otherwise hydrogen-covered silicon (001)-(2×1) surface with SB steps in the rebonded configuration, reaction SnH4(g) → SnH3* + H* (dissociative adsorption) at the two atoms of the upper terrace's last dimer (bare Si and bare Si), in-plane supercell area 4.73 nm² by r2SCAN+rVV10 => ZPE correction to the adsorption energy of the unreacted adsorbed state 0.03 eV, zero-point energy correction to the reaction energy from the separated reactants to the product 0.07 eV